Simulation summary

Within HSE06, hydrogen interstitial defect in amorphous In-Sn-Zn oxide of metal composition In:Sn:Zn = 1:1:1 (Fermi level at the conduction band minimum, against ½H2) (remark: a learned potential made the glass; not checked against measurements) is found to have a std. dev. of formation energy over sites, q = +1 of 0.19 eV and a SD over sites of the formation energy E_f in the -1 charge state (non-hydride configurations excluded at -1) of 0.54 eV. hydrogen interstitial defect in amorphous In-Ga-Sn oxide of metal composition In:Ga:Sn = 1:1:1 (Fermi level at the conduction band minimum, against ½H2) was studied in HSE06 (relaxed in HSE06) (remark: a learned potential made the glass; not checked against measurements), where its std. dev. of formation energy over sites, q = +1 equals 0.27 eV and its SD over sites of the formation energy E_f in the -1 charge state (non-hydride configurations excluded at -1) equals 0.33 eV. H_O in a-InSnO (In:Sn = 1:1) (Fermi level at the conduction band minimum, against ½O2 and ½H2) was studied in r2SCAN (remark: a learned potential made the glass; not checked against measurements; some of its traps are shallow in r2SCAN, and may ionise in a larger cell; at some sites another trap is over 1 eV lower), where its std. dev. of formation energy over sites, q = -1 equals 0.82 eV. a single F-for-O substitution in an amorphous oxide with cation composition In:Ga:Zn = 5:1:3 (Fermi level at the conduction band minimum, against ½F2 and ½O2) was studied in r2SCAN (remark: a learned potential made the glass; not checked against measurements; some sites trap no further electrons), where its std. dev. of formation energy over sites, q = +1 equals 0.39 eV. Within HSE06 (relaxed in HSE06), O-vacancy defect in an a-Sn-Zn-O film composition of Sn:Zn = 2:1 (atomic) (Fermi level at the conduction band minimum, against ½O2) (remark: a learned potential made the glass; not checked against measurements; some of its traps are shallow in r2SCAN, and may ionise in a larger cell) is found to have a std. dev. of formation energy over sites, q = 0 of 0.55 eV. H_O in a-InLaO (In:La = 5:1) (Fermi level at the conduction band minimum, against ½O2 and ½H2) was studied in HSE06 (remark: a learned potential made the glass; not checked against measurements; some of its traps are shallow in r2SCAN, and may ionise in a larger cell), where its std. dev. of formation energy over sites, q = -1 equals 0.68 eV.